Calculated properties

LAK ΔSCF on r2SCAN geometries gives an O atom (neighbours In at 2.04 Å (which has 5 O), In at 2.08 Å (5 O), In at 2.11 Å (5 O)) in a-In–Ga–Zn–O with cation ratio In:Ga:Zn = 4:1:1 (pristine structure from quench run 2) (remark: not checked against measurements; a learned potential made the glass) a core-level O 1s binding-energy shift (relative to its element's mean in the defect-free film) of -0.19 eV.
HSE06-D3(BJ)//r2SCAN+rVV10 gives the reaction O-H* + O-Hf(NEtMe)3* → (O)2Hf(NEtMe)2* + HNEtMe (later ligand exchange; following O-H* + Hf(NEtMe)4 → O-Hf(NEtMe)3* + HNEtMe; the grafted Hf is bonded to two O and one OH of the surface) on a-HfO2 with 6.7 OH/nm² (surface supercell of 1.19 nm²) (remark: r2SCAN+rVV10 missed its lab check on barriers; one patch of a glass that a learned potential made) an activation barrier (from the start of the path) of 0.28 eV and a reverse barrier (from the adsorbed products) of 0.39 eV.
ωB97M-V//ωB97X-D3(BJ) gives the gas-phase protolysis Ir(acac)3 + HCl → Ir(acac)2Cl + Hacac (Hacac: acetylacetone (enol), acac: acetylacetonate) (remark: this method missed its lab check on transition metals' reaction enthalpies) a reaction enthalpy at 298 K of 102.1 kJ/mol, a Gibbs energy of reaction at 100 °C and 1 bar of 78.3 kJ/mol, a Gibbs energy of reaction at 200 °C and 1 bar of 71.4 kJ/mol, a Gibbs energy of reaction at 300 °C and 1 bar of 64.5 kJ/mol and a Gibbs energy of reaction at 400 °C and 1 bar of 57.6 kJ/mol.
LAK ΔSCF on r2SCAN geometries predicts that a Ti atom (bonded to 5 O at 1.80 to 2.22 Å and 1 N at 2.29 Å; 3.4 Å from the defect's centre; 2.1 Å into the amorphous HfO2 from the electrode's outer plane) at Cl on N's site (in the electrode's outer plane) in a stack of TiN(001)–amorphous HfO2–TiN(001) junction with O added at an areal density of 5.2 nm⁻² (remark: atoms' shifts narrowly missed their lab check; one small model of the interface; the stack has a lower, rebuilt form; includes a wider rearrangement of the stack; atoms move off their sites; a final state screened by an electron from the metal, up to 1 eV under the poorly screened one) has a core-level Ti 2p binding-energy shift (relative to the same atom without the defect) of 0.70 eV.
DD-r2SCAN predicts that the H interstitial in zincblende GaAs (lowest-energy structure taken separately for each charge) has a transition level above valence band (+1/-1) of 0.89 eV, a pressure coefficient of the transition level's height above the valence band (+1/-1) of -30 meV/GPa and a pressure coefficient of the transition level's depth below the conduction band (+1/-1) of 144 meV/GPa.
r2SCAN+rVV10//rev-vdW-DF2 gives Ru(0001): AlH2(N(CH3)3)* -> AlH(N(CH3)3)* + H* (remark: the same calculation in rev-vdW-DF2 missed its lab check) an activation barrier from the adsorbed reactant of 0.12 eV.
PBEsol on r2SCAN+rVV10 geometries gives perovskite SrTiO3:Ba (4 Ba_Sr per 8 f.u.) (one quasi-random cell, (001) film clamped to the lattice of SrRuO3, space group P42mc, pseudocubic axes a ≤ b) (remark: not checked against measurements; for one orientation of the dopants) a mean Born effective charge of Ti along a of 7.12 e, a mean Born effective charge of Ti along b of 7.12 e, a mean Born effective charge of Ti along c of 5.94 e, a mean Born effective charge of O along a of -3.26 e, a mean Born effective charge of O along b of -3.26 e and a mean Born effective charge of O along c of -2.89 e.
r2SCAN+rVV10 predicts that a surface O atom (bonded to Si, and to Si of the adsorbate; 0.1 Å above the adsorbate-free surface's top heavy atom) beside the adsorbed product of the step O-SiH(NMe2)2* → O-SiH2(NMe2)* + MeN=CH2 (earlier: SiH(NMe2)3 binds at O-H and loses NMe2 as HNMe2) on α-cristobalite SiO2 (101) with silanol number αOH = 4.9 nm⁻² (single silanols) (surface coverage 0.61 nm⁻²) (remark: the product may have lower forms) has a bond length O-Si of 1.61 Å and a bond length O-Si (to the adsorbate) of 1.63 Å.
PBEsol (partly with r2SCAN force constants) + T-matrix predicts that a substitutional In impurity at the B site in zincblende BAs (uncharged) (remark: not checked against measurements; from a small supercell, whose images affect the defect strongly) has a resonant phonon-scattering frequency of 2.6 THz.
r2SCAN + a Boltzmann size-effect model predicts that cubic Li [Fm-3m] (J ∥ [1-10] on (110), single crystal, Fuchs-Sondheimer-type diffuse surfaces with p = 0) has a thin-film resistivity at 295 K (5 nm thick) of 20.7 μΩ cm, a thin-film resistivity at 295 K (10 nm thick) of 14.8 μΩ cm and a thin-film resistivity at 295 K (20 nm thick) of 11.7 μΩ cm.
PBEsol on HSE06 geometries predicts that a substitutional F impurity at the O site neighboring a substitutional N impurity at the O site in beta-Ga2O3 [C2/m] (charge +1, spin 1/2, on the O site with 3 Ga at a mean 1.91 Å and the O site with 3 Ga at a mean 1.87 Å, about C1 symmetry, nucleus: F with 2 Ga at 1.92 to 2.17 Å, part of the defect, 2.89 Å from the atom with the most spin) has a net spin on the atom (in its Voronoi cell) of 0.002 electrons.
r2SCAN-D4//ωB97X-D3(BJ) predicts that the Li⁻ + OH channel in DEA to Li(OH) in the gas phase (remark: not checked against measurements) has a thermochemical threshold energy at 0 K of 3.72 eV.